DFT results

Compound; Symmetry; Case; Method; Remark; Result
fluorinated wurtzite ZnO(10-10), with 11.9 F per nm²; -; "Si atom (in C3H9Si; bonded to 3 C, and to F of the surface) of reacted SiMe3Cl (split into C3H9Si (on F) and Cl (on Zn)), coverage 0.75 per nm²"; r2SCAN+rVV10; "the surface is metastable, as it has a lower form; other products may be lower"; "Si–C bond length 1.85 Å; interatomic distance of the Si-F bond (adsorbate to substrate) 1.67 Å; height above the topmost non-hydrogen atom of the adsorbate-free surface 1.7 Å"
Be-Si co-doped wurtzite AlN with 8.33% Be and 8.33% Si on the cation sites; -; stress-free, one Al40Be4Si4N48 SQS, homogeneous ferroelectric reversal along the path through the layered-hexagonal nonpolar reference; DFT (PBEsol); "the same calculation in r2SCAN+rVV10 missed its lab check; real films switch at far lower fields"; "intrinsic switching field from the maximum slope of the energy path, forward 26.6 MV/cm; theoretical intrinsic coercivity from the steepest slope of the polarization-reversal path, backward 27.0 MV/cm"
pristine β-Si3N4(0001); -; "C atom (bonded to 3 H and C; one of 4 alike) of intact adsorbed Hf(NEtMe)4, coverage 0.67 × 10¹⁴ cm⁻²"; r2SCAN+rVV10; "the surface is metastable, as it has a lower form; partly dissociated, with a bond stretched by over 18%"; "C–H bond length 1.09 Å; internuclear distance of the carbon-carbon bond 1.52 Å; height above the topmost non-hydrogen atom of the adsorbate-free surface 2.7 Å"
tantalum cluster (n = 5) on a monolayer WS2 support; -; best structure from the search, no reaction with the substrate; rev-vdW-DF2; "the same calculation in r2SCAN+rVV10 missed its lab check; the intact adatom is only metastable"; E_b = [n E_adatom/slab − E_cluster/slab − (n − 1) E_slab]/n 3.20 eV
TiB2; P6/mmm; diffusion of interstitial F; r2SCAN meta-GGA; not checked against measurements; "3D migration energy barrier E_m without zero-point correction 2.36 eV; migration energy for three-dimensional diffusion including zero-point energy 2.33 eV"
germanium (100) surface in the 2×1 reconstruction with one bromine atom at each end of every dimer; -; "etch step (*Ge)GeBr3 + HBr(g) → *GeH + GeBr4(g) (HBr breaking the last Ge-Ge back bond; once the site has reacted with 2 HBr), cell area 1.28 nm²"; HSE06-D3(BJ)//r2SCAN+rVV10 with a ωB97M-V cluster correction; "r2SCAN+rVV10 missed its lab check on barriers; a barrierless path may exist; a higher saddle may lie on the way; includes the strain of a crowded layer; the saddle covers only a later part of the step"; "E_a (from the adsorbed state) 1.16 eV; relative TS energy (separated reactants = 0) 0.96 eV; maximum energy increase from any state to any later state along the reaction path, counting desorption 1.16 eV"
wurtzite GaN; P63mc; B substitutional on Ga adjacent to a Fe substitutional on Ga, charge 0, C1 symmetry, local vibrational mode: the highest of 7; r2SCAN meta-GGA; may lie within the host's longitudinal optical band; "harmonic vibrational frequency 760 cm^-1; harmonic local-mode frequency with boron-10 substituted for the defect's boron-11 atom 775 cm^-1"
amorphous Ga-Zn-O with Ga:Zn = 1:5; -; "O atom (bonded to 1 Ga and 3 Zn; 3.15 Å from the defect) at an O vacancy with one H 2.5 Å away (charge -1; as H on metal; the missing O was bonded to 1 Ga and 3 Zn; the metals nearest to the vacant site are Ga at 1.6 Å, Zn at 1.6 Å, Zn at 1.7 Å, Zn at 2.5 Å and Ga at 3.2 Å)"; HSE06 on r2SCAN geometries; "such values missed their lab check; a learned potential made the glass; metals trap two of the electrons, and in HSE06 such forms are almost never as stable as charge +1"; ¹⁷O NMR quadrupolar coupling parameter C_Q 3.74 MHz
an O vacancy near the interface of monoclinic HfO2(001) on amorphous SiO2; -; 0.6 Å into the amorphous SiO2 from interface 1, total charge +2, reaction: H in the O vacancy + H on a nearby anion → the vacancy + H2; r2SCAN + harmonic transition-state theory; "one path at one site in one model; only H's modes are counted, with one too many at the saddle; no tunnelling; not checked against measurements"; "hydrogen/deuterium rate ratio of the forward reaction at 125 °C 1.2; hydrogen/deuterium rate ratio of the forward reaction at 400 °C 1.1; hydrogen/deuterium rate ratio of the back reaction at 125 °C 0.6; hydrogen/deuterium rate ratio of the back reaction at 400 °C 0.9"
orthorhombic (Pca2_1) Hf0.5Zr0.5O2(001) ferroelectric capacitor with O-terminated RuO2(100) electrodes at zero bias; -; 8 cation planes thick, ordered alloy, rutile RuO2 strained to fit the film, abrupt single-domain model, polarization counted from cubic fluorite, with 1/2 O removed for each outermost cation at its top interface, polarized away from the top interface; TASK on r2SCAN+rVV10 geometries; "not checked against measurements; sensitive to spin; sensitive to spin in the reference capacitor; the reference film became distorted at an interface"; change in electron barrier height at the top interface relative to the stoichiometric interface -1.74 eV
m-HfO2; -; Lu substitutional on Hf adjacent to a Ti substitutional on Hf, charge +2, spin 3/2, about C1 symmetry, nucleus: Ti with 7 O at 1.83 to 2.21 Å, part of the defect, 2.12 Å from the atom with the most spin; HSE06 hybrid DFT; "transition-metal guests' couplings missed their lab check; the orbital term is left out, and may be large"; ⁴⁷Ti anisotropic hyperfine coupling b (A∥ = a + 2b) -0.06 MHz
4H-SiC; P63mc; C on Si's site next to F on C's site, 4H polytype, charge 0, spin 1/2, on the hexagonal site of Si and the quasi-cubic site of C, about Cs symmetry, nucleus: Si with 4 C at 1.87 to 2.00 Å, 3.22 Å from the atom with the most spin; HSE06 hybrid DFT; -; "N↑ − N↓ in the atom's Voronoi cell 0.040 electrons; integrated s spin density inside the atomic PAW sphere 0.008 electrons; integrated p spin density inside the atomic PAW sphere 0.021 electrons; d-orbital spin population in the atom's PAW sphere 0.001 electrons"
amorphous In-Ga-O with In:Ga = 1:2; -; "In atom (bonded to 5 O; 2.93 Å from the defect) at interstitial H (charge -1; as a hydroxyl; nearest metals Ga at 2.4 Å, Ga at 2.5 Å, Ga at 2.5 Å, In at 2.9 Å and Ga at 3.2 Å)"; HSE06 on r2SCAN geometries; "such values missed their lab check, which had only other elements; a learned potential made the glass; metals trap two of the electrons, and in HSE06 such forms are almost never as stable as charge +1"; ¹¹⁵In quadrupolar coupling constant C_Q 375 MHz
Ni2Si; Pnma; W substitutional on Ni, most stable of the symmetry-inequivalent sites; r2SCAN meta-GGA; not checked against measurements; solution energy of W relative to bulk W and bulk Ni 1.55 eV
wet-etch step in which HBr in water breaks the Ga-As bond of the GaAs cluster model GaCl2(H2O)-AsH2; -; 3 extra explicit H2O, [preassociated etchant] = 1 M, via initial coordination of the entering group to the metal; LC-ωPBE-D3(BJ)/SMD//B3LYP-D4; "this method missed its lab check; includes the metal's uptake of water; the metal may hold too few waters"; "first-step Gibbs energy barrier relative to the infinitely separated reactants (Ga–Br bond making, Ga–O bond breaking and H transfer, 25 °C) 38.4 kJ/mol; ΔG of the first intermediate (bond unbroken, new non-aqua ligand on the metal) vs. separated reactants at 25 °C -12.4 kJ/mol; TS2 free energy referenced to the free reactants (H-transfer step, T = 25 °C) 21.4 kJ/mol"
Cu(111) (clean); -; band of the antisymmetric Cu-O stretch of O bonded to three Cu (2 modes per cell) at the reacting site after the step RuO4 → RuO3* + O*, 0.9 nm² surface cell; DFT (PBEsol); "not checked against measurements; the product may have lower forms"; infrared intensity per cell for polarization perpendicular to the surface 0.0 km/mol
2H-AlN; -; Ca substitutional on Al adjacent to a Zn substitutional on Al, ground-state configuration in each charge state; HSE06 hybrid DFT; not checked against measurements; "CTL (0/-1) referenced to the valence band edge, cell volume changed hydrostatically by -1.5% 0.915 eV; CTL (0/-1) referenced to the valence band edge, cell volume changed hydrostatically by +1.5% 0.906 eV; (0/-1) charge transition level above the VBM at -2% biaxial strain in the (001) plane 1.107 eV; (0/-1) charge transition level above the VBM at +2% biaxial strain in the (001) plane 0.725 eV; thermodynamic transition level (0/-1) relative to the valence band maximum, uniaxial stress along [100] giving -1% strain, energetically preferred orientation 0.950 eV; thermodynamic transition level (0/-1) relative to the valence band maximum, uniaxial stress along [100] giving +1% strain, energetically preferred orientation 0.877 eV"
bare anatase TiO2(101); -; "C atom (bonded to 2 F and C; one of 2 alike) of intact adsorbed hexafluorobutadiene, coverage 0.86 per nm²"; r2SCAN ΔSCF on r2SCAN+rVV10 geometries; "not checked against measurements; at best metastable, as a reacted form is lower; less sure, as electrons probably drifted into a level that the hole pulls down"; "C 1s core-level shift (CLS) from the line of C with bonds to 2 F and to C in gas-phase C4F6 -0.24 eV; C 1s final-state shift vs. C with 2 F and one C as nearest neighbors in C4F6 vapor -1.08 eV"
Cl-transfer step Al(N(CH3)2)2* + CuCl* → Al(N(CH3)2)2Cl* + Cu* on Al/Cu-terminated η2-CuAl(001) (b < c < a axis setting); -; -; rev-vdW-DF2; -; "d_TS(Cu-Cl), breaking bond 2.56 Å; TS Al···Cl distance (bond formation) 2.61 Å; absolute value of the transition-state imaginary frequency, frozen slab 121 cm^-1; q_Bader(ads) at the TS -0.98 e; zero-point energy correction to the forward activation energy -0.02 eV"
α-quartz SiO2; P3221; Os on Si's site, charge +2, spin 1, about C2 symmetry, nucleus: Os with 4 O at 1.77 to 1.78 Å, part of the defect and with the most spin; PBEsol on HSE06 geometries; "transition-metal guests' couplings missed their lab check; the ground state is unsure; the orbital term is left out, and may be large; the isotropic part lacks core polarization"; Os-189 anisotropic HFCC b (A∥ = a + 2b) -9.45 MHz
amorphous In-Zn-O with In:Zn = 1:1; -; "Zn atom (neighbours O at 1.95, 1.98 and 2.02 Å; H at 1.62 Å; nearest metal Zn at 2.78 Å; 1.62 Å from the defect) at an O vacancy holding one H (charge -1; as H on metal; the missing O was bonded to 1 In and 2 Zn; nearest metals Zn at 1.7 Å, Zn at 1.9 Å, In at 2.1 Å, Zn at 3.3 Å and Zn at 3.5 Å)"; r2SCAN meta-GGA; "such values missed their lab check; a learned potential made the glass; it may ionize in a larger cell; metals trap two of the electrons, and in HSE06 such forms are almost never as stable as charge +1; the sign means little, as η is near 1"; "C_Q (e²qQ/h) of ⁶⁷Zn -15.1 MHz; quadrupolar asymmetry parameter η_Q 0.96"
Co(0001) (clean surface); -; "O atom (in CO; bonded to C; one of 2 alike) of the adsorbed product of the step Co(C5H5)(CO)* → Co(C5H5)* + CO* (earlier: CoCp(CO)2 dissociates at its bond to CO), coverage 1.19 × 10¹⁴ cm⁻²"; PBEsol ΔSCF on r2SCAN+rVV10 geometries; "its lab check passed, but had no case like this; the product may have lower forms"; O 1s binding energy (referenced to the Fermi level, calibrated to one measured line) 532.04 eV
zinc-blende GeSi; F-43m; O on Ge's site, ordered model, charge -1, 1 unpaired electron, O relaxed off the site, like an interstitial beside a vacancy; DFT (PBEsol); "from a small supercell, whose images affect the defect strongly; rough, as an atom is too loosely held to be harmonic; the force constants are rough"; "O–Si stretching force constant for the 2 nearest Si atoms among the neighbors of O and of its initial site 16.5 eV/Å²; O–Si stretching force constant for the 3rd to 4th nearest Si among the neighbors of O and of its initial site 0.5 eV/Å²"
the reaction CH3NH* → CH2NH* + H* on Al/Ru-terminated RuAl(110); -; -; r2SCAN+rVV10//rev-vdW-DF2; "not checked against measurements; the slab's lower magnetic state isn't used"; reaction energy relative to isolated adsorbed species, without coadsorbate interactions -0.59 eV